Simulation summary

| Compound | Case | Method | Remark | Result |
|---|---|---|---|---|
| non-crystalline La<sub>2</sub>O<sub>3</sub> | reaction La-O + NH3 → La-NH2 + H-O of one molecule with one La-O bond, averaged over 3 representative bonds | r2SCAN+rVV10 | barely checked against measurements; a learned potential made the glass; probably about 0.2 eV too low, to judge by coupled cluster on molecules; the search is unsure in glasses with a metal; at some sites the attacked bond doesn't fully break; at some sites a higher saddle may lie on the way; at some sites it includes a lasting rearrangement of the glass | transition-state energy (relative to the free gas and the empty glass) 0.97 eV |
| non-crystalline ZrO<sub>2</sub> | reaction Zr-O + H2S → Zr-SH + H-O of one molecule with one Zr-O bond, single 2.23 Å bond chosen for low E<sub>TS</sub>, 6 O around the attacked Zr and 4 Zr around the leaving O, whose other bonds make 96°, 100° and 121° with this one | r2SCAN+rVV10 | barely checked against measurements; a learned potential made the glass; other bonds change too; probably about 0.2 eV too low, to judge by coupled cluster on molecules; the search is unsure in glasses with a metal; the attacked bond doesn't fully break | transition-state energy (relative to the free gas and the empty glass) 1.00 eV |
| non-crystalline HfSiO<sub>4</sub> | reaction Si-O + HCl → Si-Cl + H-O of one molecule with one Si-O bond, minimum from a search over such bonds | rev-vdW-DF2 on r2SCAN+rVV10 geometries | barely checked against measurements; a learned potential made the glass; probably about 0.2 eV too low, to judge by coupled cluster on molecules; the search is unsure in glasses with a metal; the molecule may have easier ways to react; may be too high, as the bonds picked for it gave no value; the attacked bond doesn't fully break | transition-state energy (relative to the free gas and the empty glass) 1.83 eV |
| amorphous As2Se3 | reaction As-Se + NH3 → As-NH2 + H-Se of one molecule with one As-Se bond, at one 2.42 Å bond picked as typical, with the attacked As bonded to 3 Se, and the leaving Se to 2 As at an angle of 100° to the bond | rev-vdW-DF2 on r2SCAN+rVV10 geometries | barely checked against measurements; a learned potential made the glass; probably about 0.2 eV too low, to judge by coupled cluster on molecules | transition-state energy (relative to the free gas and the empty glass) 1.49 eV; activation barrier (from the molecule's lowest state beside the bond) 1.20 eV |
| non-crystalline GeSe<sub>2</sub> | reaction Se-Se + HCl → Se-Cl + H-Se of one molecule with one Se-Se bond, at one 2.44 Å bond picked as typical, with the attacked Se bonded to 1 Ge and 1 Se, and the leaving Se to 1 Ge and 1 Se at an angle of 93° to the bond | rev-vdW-DF2 on r2SCAN+rVV10 geometries | barely checked against measurements; a learned potential made the glass; other bonds change too; probably about 0.2 eV too low, to judge by coupled cluster on molecules; the gap nearly closes, so one determinant may be unreliable | transition-state energy (relative to the free gas and the empty glass) 1.37 eV; activation barrier (from the molecule's lowest state beside the bond) 1.86 eV |
| amorphous SiBCN with 8% H (modelled as Si28B24N54C8H10) | reaction B-C + CH3OH → B-OCH3 + H-C of one molecule with one B-C bond, at one 1.65 Å bond picked for a low transition state, with the attacked B bonded to 2 N and 1 C, and the leaving C to 3 B and 1 Si at angles of 103°, 113° and 117° to the bond | r2SCAN+rVV10 | barely checked against measurements; the glass is a bond-switching model; this glass's gap and easiest reactions may be those of defects; probably about 0.2 eV too low, to judge by coupled cluster on molecules | transition-state energy (relative to the free gas and the empty glass) 0.82 eV; activation barrier (from the molecule's lowest state beside the bond) 1.56 eV |
| glassy SiO<sub>2</sub> of low density | reaction Si-O + NH3 → Si-NH2 + H-O of one molecule with one Si-O bond, single site chosen for a low-energy TS and product: bond length 1.63 Å, Si under attack bound to 4 O, departing O bound to 2 Si with a bond angle of 160° | r2SCAN+rVV10 | barely checked against measurements; the glass is a bond-switching model; probably about 0.2 eV too low, to judge by coupled cluster on molecules | transition-state energy (relative to the free gas and the empty glass) 0.56 eV; activation barrier (from the molecule's lowest state beside the bond) 1.42 eV |
| non-crystalline In<sub>2</sub>O<sub>3</sub> | reaction In-O + H2 → In-H + H-O of one molecule with one In-O bond, single reaction site chosen for low E<sub>product</sub>, 2.05 Å bond, first shell of attacked In: 5 O, of leaving O: 3 In, θ at O = 100° and 141° relative to the bond | PBE0-D3(BJ) on r2SCAN+rVV10 geometries | barely checked against measurements; a learned potential made the glass; probably about 0.2 eV too low, to judge by coupled cluster on molecules; the search is unsure in glasses with a metal; reducing the cations instead may be far more favourable; the attacked bond doesn't fully break | transition-state energy (relative to the free gas and the empty glass) 1.07 eV; activation barrier (from the molecule's lowest state beside the bond) 0.35 eV |
| (110)-oriented rutile TiO<sub>2</sub> with a bare surface | ligand transfer O* + MoF6 → O-MoF5* + F*, which hands F to a top Ti atom (originally bonded to 5 O), surface area of 1.15 nm² per cell | RPBE//r2SCAN+rVV10 | not checked against measurements; a barrierless path may exist; sensitive to the slab's thickness | transition-state energy (relative to the separated reactants) 0.75 eV; reverse barrier 1.34 eV |
| B/P co-doped amorphous silica (3 B and 2 P per 14 Si, Si<sub>28</sub>B<sub>6</sub>P<sub>4</sub>O<sub>75</sub> supercell) | reaction P=O + H2 → P(H)-OH of one molecule with one P=O bond, minimum from a search over such bonds | r2SCAN+rVV10 | barely checked against measurements; the glass is a bond-switching model; probably about 0.2 eV too low, to judge by coupled cluster on molecules | transition-state energy (relative to the free gas and the empty glass) 1.43 eV |
| non-crystalline InGaZnO<sub>4</sub> | reaction Ga-O + H2O → Ga-OH + H-O of one molecule with one Ga-O bond, minimum from a search over such bonds | PBE0-D3(BJ) on r2SCAN+rVV10 geometries | barely checked against measurements; a learned potential made the glass; probably about 0.2 eV too low, to judge by coupled cluster on molecules; the search is unsure in glasses with a metal; the molecule may have easier ways to react; a higher saddle may lie on the way | transition-state energy (relative to the free gas and the empty glass) -0.18 eV |
| amorphous organosilicate dielectric (SiCOH) containing one -CH3 group per silicon atom (simulated as Si<sub>22</sub>C<sub>22</sub>O<sub>33</sub>H<sub>66</sub>) | reaction Si-CH3 + CH3OH → Si-OCH3 + CH4 of one molecule with one Si-CH3 bond, averaged over 3 representative bonds | r2SCAN+rVV10 | barely checked against measurements; the glass is a bond-switching model; probably about 0.2 eV too low, to judge by coupled cluster on molecules | transition-state energy (relative to the free gas and the empty glass) 1.86 eV; activation barrier (from the molecule's lowest state beside the bond) 2.07 eV |
| organosilicate glass (SiCOH) with CH2 as a quarter of its bridges (modelled as Si32C16O48H32) | reaction Si-O + H2S → Si-SH + H-O of one molecule with one Si-O bond, at one 1.63 Å bond picked as typical, with the attacked Si bonded to 4 O, and the leaving O to 2 Si at an angle of 144° to the bond | PBE0-D3(BJ) on r2SCAN+rVV10 geometries | barely checked against measurements; the glass is a bond-switching model; probably about 0.2 eV too low, to judge by coupled cluster on molecules | transition-state energy (relative to the free gas and the empty glass) 2.19 eV; activation barrier (from the molecule's lowest state beside the bond) 2.71 eV |
| non-crystalline SrTiO<sub>3</sub> | reaction Ti-O + NH3 → Ti-NH2 + H-O of one molecule with one Ti-O bond, single representative site, bond length 1.78 Å, nearest neighbors 4 O for the attacked Ti and 1 Ti and 3 Sr for the leaving O, whose other bonds lie at 99°, 108° and 133° to the breaking bond | rev-vdW-DF2 on r2SCAN+rVV10 geometries | barely checked against measurements; a learned potential made the glass; other bonds change too; probably about 0.2 eV too low, to judge by coupled cluster on molecules; the search is unsure in glasses with a metal; the attacked bond doesn't fully break | transition-state energy (relative to the free gas and the empty glass) 2.00 eV |
| amorphous GeS2 | reaction S-S + HCl → S-Cl + H-S of one molecule with one S-S bond, mean over 2 typical bonds | PBE0-D3(BJ) on r2SCAN+rVV10 geometries | barely checked against measurements; a learned potential made the glass; probably about 0.2 eV too low, to judge by coupled cluster on molecules; many such bonds gave no path; the molecule may have easier ways to react | transition-state energy (relative to the free gas and the empty glass) 1.65 eV; activation barrier (from the molecule's lowest state beside the bond) 1.94 eV |
| amorphous Si4O5N2 | reaction Si-N + H2 → Si-H + H-N of one molecule with one Si-N bond, at one 1.84 Å bond picked for a low transition state and for a low product, with the attacked Si bonded to 3 O and 1 N, and the leaving N to 3 Si at angles of 110° and 142° to the bond | r2SCAN+rVV10 | barely checked against measurements; a learned potential made the glass; probably about 0.2 eV too low, to judge by coupled cluster on molecules | transition-state energy (relative to the free gas and the empty glass) 1.23 eV; activation barrier (from the molecule's lowest state beside the bond) 0.92 eV |
| H-containing amorphous SiOCN (11 at.% H, simulated as Si<sub>40</sub>O<sub>40</sub>N<sub>18</sub>C<sub>10</sub>H<sub>14</sub>) | reaction Si-O + CH3OH → Si-OCH3 + H-O of one molecule with one Si-O bond, breaking one 1.63 Å bond, chosen for its low saddle-point energy, between an attacked Si with 4 O ligands and a leaving O linking 2 Si at an angle of 156° | rev-vdW-DF2 on r2SCAN+rVV10 geometries | barely checked against measurements; the glass is a bond-switching model; probably about 0.2 eV too low, to judge by coupled cluster on molecules | transition-state energy (relative to the free gas and the empty glass) 0.17 eV; activation barrier (from the molecule's lowest state beside the bond) 0.97 eV |
| hydroxylated α-Al2O3(0001), with 15.3 bridging OH per nm² | reaction O-H* + NbF5 → O-NbF4* + HF (first ligand exchange), 1.37 nm² cell | HSE06-D3(BJ)//r2SCAN+rVV10 | r2SCAN+rVV10 missed its lab check on barriers | transition-state energy (relative to the separated reactants) -1.12 eV; reverse barrier (from the adsorbed products) 1.12 eV; overall barrier (largest rise from any state to a later one, desorption included) 0.78 eV |
| non-crystalline Ta<sub>2</sub>O<sub>5</sub> | reaction Ta-O + CH3OH → Ta-OCH3 + H-O of one molecule with one Ta-O bond, averaged over 3 representative bonds | r2SCAN+rVV10 | barely checked against measurements; a learned potential made the glass; probably about 0.2 eV too low, to judge by coupled cluster on molecules; the search is unsure in glasses with a metal; at some sites the attacked bond doesn't fully break; a higher saddle may lie on the way; the search may have missed a lower form; at some sites it includes a lasting rearrangement of the glass | transition-state energy (relative to the free gas and the empty glass) 1.92 eV |
| Si(111) with every top Si atom bearing a single F | etch step (*Si)3Si• + PF5(g) → (*Si)3SiF + PF4(g) (the dangling bond taking F from PF5), surface area of 1.15 nm² per cell | rev-vdW-DF2//r2SCAN+rVV10 | r2SCAN+rVV10 missed its lab check on barriers; a structure isn't fully relaxed; semilocal DFT tends to lower or remove radicals' barriers | transition-state energy (relative to the separated reactants) 0.55 eV |
| non-crystalline ZnSnO<sub>3</sub> | reaction Sn-O + NH3 → Sn-NH2 + H-O of one molecule with one Sn-O bond, scission of one typical 2.04 Å bond, first shell of attacked Sn: 6 O, of departing O: 2 Sn + 1 Zn, O-centered angles involving this bond 127° and 128° | r2SCAN+rVV10 | barely checked against measurements; a learned potential made the glass; other bonds change too; probably about 0.2 eV too low, to judge by coupled cluster on molecules; the search is unsure in glasses with a metal; includes a lasting rearrangement of the glass; a higher saddle may lie on the way | transition-state energy (relative to the free gas and the empty glass) 2.34 eV |
| clean InAs(001)-β2(2×4) | reaction AsH2C(CH3)3(g) → AsHC(CH3)3* + H* (dissociative adsorption) at the two atoms of one dimer (bare As and bare As), the dimer is a top one, 2.96 nm² cell | RPBE//r2SCAN+rVV10 | r2SCAN+rVV10 missed its lab check on barriers | transition-state energy (relative to the separated reactants) 1.29 eV; reverse barrier (from an intermediate) 1.20 eV |
| a-SiO<sub>2</sub> (1 OH per 6 Si, Si<sub>36</sub>O<sub>75</sub>H<sub>6</sub> supercell) | reaction Si-O + CH3OH → Si-OCH3 + H-O of one molecule with one Si-O bond, scission of a representative 1.64 Å bond, with 4 O around the attacked silicon and 2 Si subtending 132° at the leaving oxygen | r2SCAN on r2SCAN+rVV10 geometries | barely checked against measurements; the glass is a bond-switching model; probably about 0.2 eV too low, to judge by coupled cluster on molecules; leaves out any barrier to the bond's final parting; includes a lasting rearrangement of the glass | transition-state energy (relative to the free gas and the empty glass) 1.94 eV |
| amorphous silicon oxycarbide with 9% C and no H (modelled as Si42C10O64) | reaction Si-O + CH3OH → Si-OCH3 + H-O of one molecule with one Si-O bond, at one 1.66 Å bond picked as typical, with the attacked Si bonded to 3 O and 1 C, and the leaving O to 2 Si at an angle of 129° to the bond | r2SCAN on r2SCAN+rVV10 geometries | barely checked against measurements; the glass is a bond-switching model; probably about 0.2 eV too low, to judge by coupled cluster on molecules | transition-state energy (relative to the free gas and the empty glass) 2.11 eV; activation barrier (from the molecule's lowest state beside the bond) 2.38 eV |